First-principles data

With r²SCAN+rVV10, we obtain for silicon arsenide (SiAs) [No. 12] (no spin) a volume of 23.4 Å³ per atom.
Calculations on Cs4Ba3Bi(CO3)4SeF3 [P-6m2] with rev-vdW-DF2 yield a volume of 20.0 Å³ per atom.